At the PBE0-D3(BJ)//ωB97X-D3(BJ) level, the gas-phase dissociative electron attachment e⁻ + Ta(OMe)3 → Ta(OMe)2⁻ + OCH3 (remark: not checked against measurements; a ground state's spin is unsure) shows a thermochemical onset at 0 K of 4.28 eV.
According to r²SCAN+rVV10, the band of the Hf-O stretch of OH bonded to two Hf (mixed with the skeletal bend at Hf bonded to two Cl and four O; one mode per cell) at the reacting site after the step O-HfCl3* + H2O → O-HfCl2(OH)* + HCl (earlier: HfCl4 binds at O-H and loses Cl as HCl) on hydroxylated m-HfO₂(1̄11) (2.3 terminal OH and 2.3 μ-OH per nm²) (1.3 nm² surface cell) (remark: not checked against measurements; the product may have lower forms; less sure, as it couples to atoms that were held) has an out-of-plane IR intensity per cell of 15 km/mol.
At the r²SCAN with a full core hole level, an O atom (neighbours Ga at 1.79 Å (which has 4 O), In at 2.05 Å (5 O), Zn at 2.09 Å (5 O)) in InGaZnO₄ with an amorphous structure (defect-free quenched configuration #1, spectral broadening 1 eV, measured ZnO peak used as the energy calibration standard) (remark: such values missed their lab check; a learned potential made the glass) shows a photon energy at which the O K-edge absorption cross section first reaches 0.25 Mb of 531.51 eV, a centroid energy of the O K-edge absorption spectrum between 528 and 548 eV of 538.66 eV, an E_peak (O K-edge XAS, peak 1 of 3) of 533.9 eV, a position of the 2nd of 3 oxygen K-edge absorption peaks of 541.0 eV and a photon energy at the 3rd of 3 O K-edge absorption maxima of 545.8 eV.
At the harmonic transition-state theory on rev-vdW-DF2 level, the reaction CH3CH(CH3)NCCHNC(CH3)CH3* → CH3CH(CH3)NCCHN* + CH3CCH3* on Co/Si-terminated CoSi(100) (remark: this method missed its lab check on barriers) shows a log10 kf(200 °C) in s⁻¹ of 0.8, a log10 kf(300 °C) in s⁻¹ of 3.1, a log10 kf(400 °C) in s⁻¹ of 4.8, a common logarithm of the rate constant of the back reaction in s⁻¹ per site, at 300 °C and unit coverages of 3.6 and a log10 of the reactive uptake coefficient per gas-surface collision at T = 300 °C of 0.0.
According to r²SCAN+rVV10, Mo(CO)6 adsorbed on amorphous SiO₂ with a methylated surface, used as a model of SiOCH, having 2.8 Si-CH₃ and 1.4 OH per square nanometer (surface cell area 1.45 nm²) (remark: not checked against measurements; one patch of a glass that a learned potential made; the slab may have a lower form) has an adsorption energy of the intact molecule, negative when bound of -0.60 eV.
At the harmonic transition-state theory on rev-vdW-DF2 level, the dissociation of adsorbed NH₃ to adsorbed NH₂ and H on Ir(111) with 1.9 preadsorbed acetylacetonate ligands per nm² (1.61 nm² cell, acac: acetylacetonate) (remark: this method missed its lab check on clean surfaces' barriers; any barrier to entering the layer is left out) shows a decadic logarithm of the reactive sticking coefficient at 300 °C in the absence of blocking by the layer of -1.8.
At the RPBE//rev-vdW-DF2 level, the reaction Ru(PF3)5(g) + 3 CH3CH2I(g) + 15 H2(g) → Ru(s) + 3 C2H4(g) + 5 PH3(g) + 15 HF(g) + 3 HI(g) (remark: this method missed its lab check, putting depositions too far uphill) shows an electronic energy of reaction of 9.55 eV, a reaction free energy ΔG(T = 200 °C, pi = 1 bar for each gas) of 3.63 eV, a reaction free energy ΔG(T = 300 °C, pi = 1 bar for each gas) of 2.30 eV and a reaction free energy ΔG(T = 400 °C, pi = 1 bar for each gas) of 1.01 eV.
At the HSE06-D3(BJ)//r²SCAN+rVV10 level, the reaction ZrCl* + F* + SiCl4(g) → ZrCl2* + SiFCl3(g) at a top Zr atom (originally bonded to already come out onto the surface, 6.4 Å from its site, and has 6 F) on surface-fluorinated monoclinic ZrO₂(1̄11) (F coverage: 18.0 atoms/nm²) (rebuilt surface structure, A_cell = 1.33 nm²) (remark: not checked against measurements; the surface has many rebuilt forms, and lower ones may exist; the surface is metastable, as it has a lower form) shows a ΔE_uptake of the ligand of -0.27 eV.
At the transition-state theory on r²SCAN+rVV10 level, the reaction HfCp(NMe2)3 → C11H22HfN3* + H* (by C-H scission; HfCp(NMe2)3 = (cyclopentadienyl)tris(dimethylamido)hafnium) at a full inhibitor layer of butylamine (bound by BuNH2 → C4H10N* + ½ H2; 6.1 per nm²) on clean tungsten (110) surface (lateral cell area 1.48 nm², under 10 Pa of gas) (remark: not checked against measurements; from a constrained structure, not a true saddle; the final products' energy is unknown; the inhibitors move aside, over an unknown barrier; with estimated vibrations) shows a common logarithm of the net per-site reaction rate in s⁻¹ at 150 °C, competition from other reactions ignored of -90.6, a common logarithm of the net per-site reaction rate in s⁻¹ at 250 °C, competition from other reactions ignored of -74.7 and a common logarithm of the net per-site reaction rate in s⁻¹ at 350 °C, competition from other reactions ignored of -63.8.
At the RPBE//rev-vdW-DF2 level, *BF₂ → *BF + *F over Rh(111) (remark: not checked against measurements) shows a ΔE of reaction with adsorbates at infinite separation of 0.64 eV.
According to ωB97M-V//ωB97X-D3(BJ), the gas-phase dissociative ionization e⁻ + n-C4F9 → C2F5 + C2F4⁺ + 2 e⁻ (parent molecule: nonafluorobutyl radical) (remark: not checked against measurements) has a thermochemical onset at 0 K of 11.34 eV.
At the RPBE level, the CsCl-type RuAl Σ3 (111)[11̄0] symmetric tilt boundary with Cu replacing Al (GB solute coverage = 1.62 atoms nm⁻²) (remark: not checked against measurements) shows a segregation energy from the same sort of site in bulk RuAl (negative if bound) at the most stable site of -0.60 eV.